{"formula": "aqueous cleavage of the In-O bond of In(OH)2(H2O)-OZn(OH)(H2O)2 (a cluster model of an oxide of In, Ga, Zn or Sn, such as IGZO or ITO) by oxalic acid", "case": "3 further explicit waters, etchant at 1 mol/L, a path on which the metal first binds the new group", "xc": "ωB97M-V/SMD//B3LYP-D4", "remark": "this method missed its lab check; the metal has fewer neighbors than in many solids, so may react far more easily than its film; the metal may hold too few waters; ωB97M-V's barriers on metals are below measured ones; forms with a further bridge, which can be much lower, were left out", "effective activation Gibbs energy at 25 °C (maximum rise above the lowest preceding minimum, reactants included) [kJ/mol]": 43.6, "log10 of the Eyring rate constant per bond (s⁻¹) at 25 °C and 1 M etchant": 5.2}
{"formula": "3C polytype of SiC (F-43m) with boron substituting for 6.25% of the silicon at a dopant density of 3.0×10²¹ cm⁻³", "case": "periodic array of neutral dopants, at the undoped r2SCAN lattice", "xc": "DFT-r2SCAN", "remark": "not checked against measurements", "Δ(EV − EF) due to SOC for the undoped host with rigid bands at the same hole concentration p [eV]": 0.005}
{"formula": "OH/H2O-terminated GaN(0001) (3:1 ratio, all surface Ga atoms capped)", "case": "band of the torsion of OH2 bonded to Ga (the 2nd highest in wavenumber of 3 such; one mode per cell), 1.0 nm² cell", "xc": "DFT-PBEsol", "remark": "not checked against measurements; the slab has an unscreened polarization field; rough, from few k-points", "total in-plane IR intensity per cell (both components added) [km/mol]": 180}
{"formula": "Al diffusion along the coincidence interface of Cu(111) with Ta-terminated WC-type TaN(0001)", "case": "matched at 4:3 surface cells, rotated by 30°, TaN strained by -0.6% and -0.6%", "xc": "DFT-PBEsol", "remark": "the same calculation in r2SCAN missed its lab check; an idealized interface", "energy change on segregation from the lowest-energy site in bulk Cu (negative if energetically favourable) [eV]": -0.10}
{"formula": "the gas-phase silylation SiH3N(CH3)2 + SiHCl3 → SiH3SiCl3 + HN(CH3)2", "xc": "ωB97X-D3(BJ)", "Si-Si distance (new bond in the first product) [Å]": 2.31, "Si-Si Mayer bond order (new bond in the first product)": 0.94, "Hirshfeld atomic charge of the silicon at the reaction centre in the first product [e]": 0.22, "H–N internuclear separation for the new bond in the second-listed product [Å]": 1.01, "Mayer bond order (MBO) of the newly formed H–N bond in the second product": 0.98}
{"formula": "an isolated pair of neutral S and Fe atoms", "case": "lowest electronic state found, relative to the separate atoms", "xc": "scalar-relativistic ωB97M-V", "remark": "not checked against measurements", "E_int at R = 0.2 Å [eV]": 7957.4, "E_int at R = 0.25 Å [eV]": 5039.1, "E_int at R = 0.3 Å [eV]": 3293.2, "E_int at R = 0.35 Å [eV]": 2237.1, "E_int at R = 0.4 Å [eV]": 1562.0, "E_int at R = 0.45 Å [eV]": 1118.5}
{"formula": "the gas-phase dissociation MoH2F4⁺ (rearranged) → MoHF4⁺ (rearranged) + H", "xc": "ωB97M-V//ωB97X-D3(BJ)", "remark": "not checked against measurements; spin-contaminated; lacks the spin-orbit correction", "energy change on dissociation at 0 K [eV]": 2.57}
{"formula": "orthorhombic (oIII, Pca2_1) Hf0.25Zr0.75O2 with 4.69% of its oxygen sites left vacant without charge compensation", "case": "stress-free, one quasi-random Zr24Hf8O61 cell", "xc": "r²SCAN+rVV10", "remark": "not checked against measurements", "unit-cell edge length a [Å]": 5.258, "unit-cell parameter b [Å]": 5.054, "c-axis lattice parameter [Å]": 5.043}
{"formula": "CH3O adsorbed on Mo(111)", "case": "1.2 nm² cell", "xc": "rev-vdW-DF2", "remark": "the surface itself rearranges", "ΔEf per adsorbate at θ = 11.6 nm⁻² (ref. CH4(g), H2O(g), H2(g)) [eV]": 0.28, "ΔEf per adsorbate at θ = 13.3 nm⁻² (ref. CH4(g), H2O(g), H2(g)) [eV]": 0.60}
{"formula": "the bcc W(110) / 7 Cl atoms per nm² / bcc W(110) junction", "case": "listed from the bottom up, close-packed rows parallel", "xc": "DFT-PBEsol", "remark": "the same calculation in r2SCAN missed its lab check; an idealized interface; a lower structure may exist", "work of separation at the weakest cut [J/m²]": 2.40}
{"formula": "amorphous Si3N4 film surface with NH2 and NH site densities of 4.3 and 4.3 nm⁻², respectively", "case": "reaction N-H* + CoCp(CO)2 → N-Co(CO)2* + CpH (CoCp(CO)2 = dicarbonyl(cyclopentadienyl)cobalt), 1.16 nm² cell, gas at 10 Pa", "xc": "transition-state theory on ωB97M-V//r²SCAN+rVV10", "remark": "r2SCAN+rVV10 missed its lab check on sticking probabilities; its edge-sharing tetrahedra may be unusually reactive; one patch of a glass that a learned potential made; the slab has a lower form; with estimated vibrations", "log10(net TOF / s⁻¹) at 150 °C, without competing reactions": -17.5, "log10(net TOF / s⁻¹) at 250 °C, without competing reactions": -14.6, "log10(net TOF / s⁻¹) at 350 °C, without competing reactions": -12.7, "log10(net TOF / s⁻¹) at 450 °C, without competing reactions": -11.2}
{"formula": "dissociation of gaseous CoI(CO)2 into CoI(CO) and CO", "xc": "r²SCAN-D4//ωB97X-D3(BJ)", "remark": "not checked against measurements", "bond dissociation energy at 0 K [eV]": 1.32}
{"formula": "gas-phase encounter complex of WCl5 and HOSiH2OSiH2OH leading to W(OSiH2OSiH2OH)Cl4 and HCl", "case": "doublet; path: proton relay through the neighboring OH; second reactant: a molecular model of a pair of neighbouring silanols; surface modeled: silica", "xc": "PBE0-D3(BJ)//ωB97X-D3(BJ)", "remark": "not checked against measurements; strong spin-orbit coupling is left out", "enthalpy relative to the separated reactants at 298 K [kJ/mol]": -83.4}
{"formula": "the gas-phase dissociative ionization e⁻ + CrO2HEt → Cr(O)HEt + O⁺ + 2 e⁻", "xc": "PBE0-D3(BJ)//ωB97X-D3(BJ)", "remark": "not checked against measurements; the double hybrid and the other functionals disagree", "thermochemical onset at 0 K [eV]": 18.67}
{"formula": "Si(110), with one H on each top Si atom", "case": "etch step (*Si)(*SiH)2SiH + HF(g) + NH3(g) → (*Si)(*SiH)2SiF + H2(g) + NH3(g) (HF replacing H, with NH3 as the proton's relay), 1.25 nm² cell", "xc": "HSE06-D3(BJ)//r²SCAN+rVV10", "remark": "not checked against measurements", "combined adsorption energy E_ads of both molecules in the pre-reaction complex (negative if favourable) [eV]": -0.85, "reaction energy ΔEr (free reactants → free products) [eV]": -0.82, "reaction energy ΔEr (free reactants to adsorbed products, desorption excluded) [eV]": -1.06, "desorption energy E_des of both gas-phase products [eV]": 0.24}
{"formula": "gallium(III) antimonide (GaSb)", "sg": "F-43m", "case": "substitutional Mg solute on the Ga site at a coherent (111) twin boundary, a rotation twin, charge -1", "xc": "HSE06 on r²SCAN geometries", "remark": "not checked against measurements", "dopant segregation energy at the site closest to the fault plane, taken from the side of the polar fault with the lower dopant energy, negative values meaning segregation is favored [eV]": -0.012}
{"formula": "m-hafnium dioxide", "case": "O–O defect pair (O_i–O_i), charge +1, spin 1/2, about C1 symmetry, nucleus: O with 1 O at 1.37 Å and 3 Hf at 2.18 to 2.35 Å, 1.37 Å from the atom with the most spin", "xc": "DD-PBE0 on HSE06 geometries", "isotropic ¹⁷O HFCC [MHz]": -16.0, "anisotropic part b of the ¹⁷O hyperfine interaction (A∥ = a_iso + 2b) [MHz]": -27.3, "electric quadrupole interaction constant eQV_zz/h of O-17 [MHz]": -15.6, "net unpaired spin inside the atomic Voronoi polyhedron [electrons]": 0.132}
{"formula": "gaseous Si(nPr)F2", "case": "name: difluoro(propyl)silicon", "xc": "ωB97M-V//ωB97X-D3(BJ)", "remark": "not checked against measurements", "first vertical ionization energy [eV]": 8.39, "adiabatic ionization energy [eV]": 7.01, "VEA [eV]": 0.99, "VDE of the anion [eV]": 2.26}
{"formula": "cyclo[CH2CH2CHCHCH] adsorbed on Ru(10-15)", "xc": "RPBE//rev-vdW-DF2", "remark": "the same calculation in rev-vdW-DF2 missed its lab check", "formation energy relative to CH4(g) and H2(g) [eV]": 4.72}
{"formula": "free sheet of graphene", "case": "one impact of a neutral 35 eV Ar atom, incident along the normal, aimed at a point 0.1 Å from the middle of the widest gap between the top atoms, on a line that passes 1.32 Å from C at the top and 1.36 Å from C at the top, slab at 0 K, at the moment of the greatest force on the projectile", "xc": "PBEsol on r²SCAN geometries", "remark": "not checked against measurements; one trajectory, not a mean", "potential energy V (zero for the slab at rest with the projectile far away) [eV]": 17.60}
{"formula": "bixbyite In2O3", "sg": "Ia-3", "case": "P on O's site, charge +5, P relaxed off the site, like an interstitial beside a vacancy, no free-carrier scattering", "xc": "HSE06 (partly with r²SCAN force constants) + T-matrix and Boltzmann transport", "remark": "the same calculation in r2SCAN missed its lab check on dopants that give free carriers; the defect's scattering is probably a little low; may not be converged in the phonon mesh; rough, as an atom is too loosely held to be harmonic", "critical defect density nc for a 10% loss of lattice thermal conductivity (LTC) at 300 K [cm^-3]": 3.6e+18, "critical defect density nc for a 50% loss of lattice thermal conductivity (LTC) at 300 K [cm^-3]": 7.1e+19}
{"formula": "the reaction IrI3* → IrI2* + I* on Ir(111)", "xc": "harmonic transition-state theory on r²SCAN+rVV10//rev-vdW-DF2", "remark": "the same calculation in rev-vdW-DF2 missed its lab check on barriers", "decadic logarithm of the forward rate coefficient in s⁻¹ at 200 °C": 10.6, "decadic logarithm of the forward rate coefficient in s⁻¹ at 300 °C": 10.9, "decadic logarithm of the forward rate coefficient in s⁻¹ at 400 °C": 11.1, "log10 of the site-normalized backward rate constant in s⁻¹ at unit coverages, 300 °C": 9.5}
{"formula": "wurtzite Al0.67Sc0.33N containing 8.33 at.% yttrium relative to total cations", "case": "(0001) film at +2% biaxial strain, one quasi-random Al28Sc16Y4N48 cell, single domain", "xc": "r²SCAN+rVV10", "remark": "not checked against measurements", "piezoelectric coefficient e33 [C/m2]": 3.32, "piezoelectric coefficient e31 [C/m2]": -0.75, "piezoelectric coefficient e15 [C/m2]": -0.14, "thin-film piezoelectric stress constant e31,f (clamped) [C/m2]": -3.53}
{"formula": "polar o-ZrO2 with 9.38% of the cations replaced by Ce", "case": "stress-free, one quasi-random Zr29Ce3O64 cell, single domain, axis 1 the long one and 3 along the polarization as counted from fluorite", "xc": "DFT-r2SCAN", "remark": "not checked against measurements", "elastic stiffness constant C44 [GPa]": 81, "elastic stiffness constant C55 [GPa]": 75, "elastic stiffness constant C66 [GPa]": 109}
{"formula": "amorphous InGaZnO_x (In/Ga/Zn molar ratio 1/2/1)", "case": "Zn atom (bonded to 5 O; 3.92 Å from the defect) at interstitial H (charge +1; as a hydroxyl; nearest metals Zn at 2.4 Å, Ga at 2.4 Å, In at 2.4 Å, Ga at 2.8 Å and In at 2.8 Å)", "xc": "HSE06 on r²SCAN geometries", "remark": "such values missed their lab check; a learned potential made the glass", "⁶⁷Zn quadrupolar coupling constant C_Q [MHz]": -17.2}
{"formula": "reaction CH2C(O)CHCCHCH* + O* → CH2C(O)CHCCHC* + OH* on the Rh(111) surface", "xc": "RPBE//rev-vdW-DF2", "activation energy Ea (reference: reactants adsorbed separately) [eV]": 1.60}
{"formula": "interstitial F in a stack of orthorhombic Hf0.5Zr0.5O2 between TiN(111) electrodes with 5.6 more O per nm²", "case": "2.1 Å from the electrode's outer plane at interface 2, 6.3×10¹³ per cm²", "xc": "DFT-r2SCAN", "remark": "one site in one model; not checked against measurements", "defect formation energy for electrons exchanged with the electrode Fermi level, with respect to F2 molecules [eV]": -4.04}
{"formula": "otherwise H-covered Si0.25Ge0.75(001)-2×1", "case": "reaction SiHCl3(g) → SiHCl2* + Cl* (dissociative adsorption) at the two atoms of one dimer (bare Si and bare Si), 2.51 nm² cell", "xc": "transition-state theory on rev-vdW-DF2//r²SCAN+rVV10", "remark": "r2SCAN+rVV10 missed its lab check on barriers; one random arrangement of the alloy", "common logarithm of the barrier-crossing frequency per free site, in s⁻¹, from the gas at 1 Torr and 300 °C": 1.6, "common logarithm of the barrier-crossing frequency per free site, in s⁻¹, from the gas at 1 Torr and 400 °C": 1.5, "common logarithm of the barrier-crossing frequency per free site, in s⁻¹, from the gas at 1 Torr and 500 °C": 1.5, "lg(k/s⁻¹), adsorbed state → TS, at 300 °C": 9.8, "lg(k/s⁻¹), adsorbed state → TS, at 400 °C": 10.1, "lg(k/s⁻¹), adsorbed state → TS, at 500 °C": 10.3}
{"formula": "the gas-phase dissociative ionization e⁻ + NsBu2 → CH3CH2CH(CH3)NC(CH3)CH2CH3 + H⁺ + 2 e⁻", "case": "parent molecule: di-sec-butylaminyl radical", "xc": "r²SCAN-D4//ωB97X-D3(BJ)", "remark": "not checked against measurements", "thermochemical onset at 0 K [eV]": 14.97}
{"formula": "reaction Cu(acac)2* → Cu(CH3C(O)CHC(CH2)O)(acac)* + H* on Al-terminated θ-CuAl2(001)", "case": "acac: acetylacetonate", "xc": "r²SCAN+rVV10//rev-vdW-DF2", "remark": "the same calculation in rev-vdW-DF2 missed its lab check; a bond is so stretched that an adsorbate may be little more than its pieces; it probably has a faster way to split", "energy barrier for the surface reaction from the adsorbed initial state [eV]": 1.14}
{"formula": "SiOCH model surface of methylated a-SiO2 (2.8 Si-CH3/nm², 1.4 OH/nm²)", "case": "reaction O-H* + Ru(dmpd)2 → O-Ru(dmpd)* + Hdmpd (Ru(dmpd)2 = bis(2,4-dimethylpentadienyl)ruthenium), 1.45 nm² cell, gas at 10 Pa", "xc": "transition-state theory on r²SCAN+rVV10", "remark": "this method missed its lab check on sticking probabilities; one patch of a glass that a learned potential made; the saddle may be that of another motion; the slab may have a lower form", "activation energy of the reaction from the adsorbed state, from the local Arrhenius slope at 250 °C [eV]": 1.31, "log10(A / s⁻¹) for the reaction from the adsorbed state at 250 °C": 13.5, "log10 of the rate constant from the adsorbed state in s⁻¹ at 250 °C": 1.0, "common logarithm of the rate coefficient for the reverse process (per second) at 250 °C": 3.7, "log10 of the reaction probability per impingement at T = 250 °C": -9.5}
{"formula": "InGaZnO4 (amorphous, low density, 5.24 g/cm³)", "case": "In atom (bonded to 5 O; 2.91 Å from the defect) at an O vacancy holding two H (charge 0; as two H on metals; the missing O was bonded to 2 In and 1 Ga; nearest metals Ga at 1.8 Å, In at 2.3 Å, In at 2.4 Å, Ga at 3.2 Å and Ga at 3.4 Å)", "xc": "DFT-r2SCAN", "remark": "such values missed their lab check, which had only other elements; a learned potential made the glass", "¹¹⁵In C_Q [MHz]": 149, "EFG tensor asymmetry": 0.23}